DFT-HSE06 run on Nb4W (R-3m) (remark: without LO-TO splitting) finished: top optical phonon = 223 cm⁻¹
DFT-r2SCAN run on Mn2RuC6P6 (P-31m) (remark: not the ground state; without LO-TO splitting) finished: top optical phonon = 1298 cm⁻¹
DFT-r2SCAN run on BaAu2O4 (I41/a, no. 88), uniaxially strained by +2.4% along [001], zero transverse strain (remark: without LO-TO splitting) finished: top optical phonon = 599 cm⁻¹
DFT-r2SCAN run on Cd4Cu4As3P (I4mm), on the lattice of Mg4Cu4As3P (remark: without LO-TO splitting) finished: top optical phonon = 293 cm⁻¹
DFT-PBEsol run on Sc2CuAuC (P4/mmm, no. 123), under 4 GPa pressure (remark: without LO-TO splitting) finished: top optical phonon = 758 cm⁻¹
MACE-MPA-0 (machine-learned potential) run on Cd6STe5 (C2/m) (remark: without LO-TO splitting) finished: top optical phonon = 147 cm⁻¹
DFT-PBEsol run on HfTa3Ga2N2 (P3m1) (remark: without LO-TO splitting) finished: top optical phonon = 569 cm⁻¹
HSE03 run on BaHgAsH (P4/nmm, no. 129), biaxially strained by -1.5% in the (001) plane (remark: without LO-TO splitting) finished: top optical phonon = 774 cm⁻¹
DFT-HSE06 run on cubic BaFeO3, biaxially strained by -1.2% in the (111) plane (remark: without LO-TO splitting) finished: top optical phonon = 470 cm⁻¹
DFT-HSE06 run on Ca2SeH2 (I4/mmm, no. 139), at the lattice parameters of Sr2SeH2 (remark: without LO-TO splitting) finished: top optical phonon = 898 cm⁻¹
PET-OMat-S (machine-learned potential) run on Fe2P2O7 (iron(II) diphosphate) (C2/m, no. 12) (remark: doubtful: it relaxed to a cell whose proportions differ from the given one's by over 8%; without LO-TO splitting) finished: top optical phonon = 1070 cm⁻¹
PET-OMat-S (machine-learned potential) run on MnFe2ZnN (P4/mmm, no. 123), biaxially strained by +1% in the (110) plane (remark: without LO-TO splitting) finished: top optical phonon = 586 cm⁻¹
DFT-HSE06 run on MgAg2GeSe4 (I-4, no. 82), uniaxially strained by +1.6% along [100], zero transverse strain (remark: without LO-TO splitting) finished: top optical phonon = 273 cm⁻¹
MACE-MPA-0 (machine-learned potential) run on Ba2Au4ZnGaIn2 (C222, no. 21), +2% biaxial (001) strain at constant perpendicular cell length (remark: without LO-TO splitting) finished: top optical phonon = 125 cm⁻¹
DFT-PBEsol run on ordered Sr0.25Ca0.75O (Pm-3m, no. 221), biaxially strained by +2% in the (001) plane (remark: without LO-TO splitting) finished: top optical phonon = 414 cm⁻¹
DFT-PBEsol run on Mg2Y2ZnAu3 (I4mm) (remark: without LO-TO splitting) finished: top optical phonon = 238 cm⁻¹
MACE-MPA-0 (machine-learned potential) run on HgAlSeBr (Cm, no. 8) (remark: doubtful; without LO-TO splitting) finished: top optical phonon = 464 cm⁻¹
DFT-PBEsol run on GaSn2 (C2/m, no. 12) (remark: without LO-TO splitting) finished: top optical phonon = 134 cm⁻¹
DFT-HSE06 run on Ni2Pt2Al (C2/m, no. 12) (remark: without LO-TO splitting) finished: top optical phonon = 313 cm⁻¹
DFT-r2SCAN run on ordered ZnS0.25Se0.25Te0.5 (Cm, no. 8), uniaxial [010] strain of -3% (remark: without LO-TO splitting) finished: top optical phonon = 299 cm⁻¹
DFT-PBEsol run on Ag2GeTe3 (Cmc21, no. 36) (remark: without LO-TO splitting) finished: top optical phonon = 228 cm⁻¹
DFT-r2SCAN run on MgZn4Se2Te3 (R3m), +2% uniaxial strain along [1-100], other dimensions held (remark: without LO-TO splitting) finished: top optical phonon = 296 cm⁻¹
HISS run on Sr2CoZnO2Se2 (P3m1, no. 156) (remark: not the ground state; without LO-TO splitting) finished: top optical phonon = 648 cm⁻¹
DFT-PBEsol run on InGa3P4 (P3m1) (remark: without LO-TO splitting) finished: top optical phonon = 377 cm⁻¹